First-principles data

According to r2SCAN+rVV10//rev-vdW-DF2, the reaction H2* → 2 H* on Al-terminated θ-CuAl2(001) precovered with 9.6 Cl per nm² (1.46 nm² surface supercell) (remark: the same calculation in rev-vdW-DF2 missed its lab check on clean surfaces' barriers; the layer has a lower arrangement that the search missed; the saddle has no imaginary mode on a rigid slab; the surface itself rearranges; may include a further rebuilding of the surface; DFT didn't follow the whole path) has an apparent activation energy relative to the gas-phase reactant of 1.02 eV.
At the optB88-vdW on rev-vdW-DF2 geometries level, an ordered monolayer of the phosphonic acid C8H19O3P (R-PO(OH)2 → RPO3H* + H*, R = octyl, H* on a surface anion) on bare (001)-oriented monoclinic HfO<sub>2</sub> surface (grafting density 3.79 molecules/nm², 1 per simulation cell) (remark: not checked against measurements) shows a per-molecule reaction energy ΔE<sub>r</sub> (from the uncoated surface and gaseous reactant, ΔE<sub>r</sub> < 0 favorable) of -4.38 eV.
According to DFT (r2SCAN), an O monovacancy neighboring a F dopant on an O site in cubic yttrium oxide (No. 206) (charge +1, atom: O with 4 Y at 2.22 to 2.32 Å, 2.9 Å from the defect) has a net Bader charge on O in the ground state of -1.47 e and a defect-induced change in the Bader charge on oxygen of 0.00 e.
According to DFT (r2SCAN), an O atom (bonded to 3 Ga; 3.93 Å from the defect) at interstitial H (charge +1; as a hydroxyl; nearest metals Ga at 2.3 Å, Ga at 2.5 Å, In at 3.2 Å, Ga at 3.4 Å and In at 3.5 Å) in melt-quenched amorphous InGaZnO<sub>4</sub> (quench rate 270 K/ps) (remark: not checked against measurements; a learned potential made the glass; includes a lasting rearrangement of the glass; without the cell's charged background, about 0.2 eV higher per unit of positive charge; with the core hole its sign may differ) has an initial-state O 1s core-level shift (CLS) from the mean O binding energy in the defect-free film of 0.25 eV and an initial-state O 1s core-level binding energy shift relative to the same atom in the defect-free structure of -0.09 eV.
At the hybrid DFT (HSE06) level, an O self-interstitial neighboring a Ge dopant on a Zr site in monoclinic zirconia (No. 14) (charge-state-specific ground-state geometry) (remark: the supercell may bias an open shell's anisotropy; not checked against measurements) shows a Fermi level above E<sub>V</sub> at which the stable charge state changes between +1 and 0, for a hydrostatic volume change of -1.5% of 1.319 eV, a Fermi level above E<sub>V</sub> at which the stable charge state changes between +1 and 0, for a hydrostatic volume change of +1.5% of 1.142 eV, a thermodynamic transition level ε(+1/0) relative to the valence band maximum under -2% biaxial strain in the (001) plane of 1.329 eV, a thermodynamic transition level ε(+1/0) relative to the valence band maximum under +2% biaxial strain in the (001) plane of 1.071 eV, a Fermi level above E<sub>V</sub> at which the stable charge state changes between +1 and 0, at -1% strain under uniaxial stress along [100] of 1.243 eV and a Fermi level above E<sub>V</sub> at which the stable charge state changes between +1 and 0, at +1% strain under uniaxial stress along [100] of 1.181 eV.
According to rev-vdW-DF2//r2SCAN+rVV10, adsorbed Mo(CO)6 on clean InP(110) (0.68 intact molecules per nm²) (remark: the same calculation in r2SCAN+rVV10 missed its lab check) has an E<sub>slab</sub>+ads − E<sub>slab</sub> − E<sub>ads</sub>,free of -0.46 eV.
According to r2SCAN+rVV10, the reaction RuCp2 → C10H9Ru* + H* (by C-H scission; RuCp2 = bis(cyclopentadienyl)ruthenium) at a full inhibitor layer of butanal (bound by butanal → C4H7O* + ½ H2; 3.8 per nm²), less one molecule per cell, on clean (0001) facet of Ru (1.57 nm² surface unit cell) (remark: the inhibitors move aside, over an unknown barrier) has a Bader charge of the reacting Ru atom at the transition state of 0.07 e, a Bader charge of the reacting C atom at the transition state of -0.32 e and a Bader charge of the reacting H atom at the transition state of 0.00 e.
According to transition-state theory on rev-vdW-DF2//r2SCAN+rVV10, methylsilane adsorbed on amorphous SiO<sub>2</sub> after drying, with exposed, strained Si and a free OH coverage of 1.4 per nm² (1.45 nm² surface unit cell) (remark: not checked against measurements; one patch of a glass that a learned potential made; the slab has a lower form) has an Arrhenius activation energy for molecular desorption (250 °C) of 0.27 eV, a common logarithm of k<sub>des</sub> in s⁻¹ for the molecularly adsorbed species leaving intact at 150 °C of 11.9, a common logarithm of k<sub>des</sub> in s⁻¹ for the molecularly adsorbed species leaving intact at 250 °C of 12.5 and a common logarithm of k<sub>des</sub> in s⁻¹ for the molecularly adsorbed species leaving intact at 350 °C of 12.9.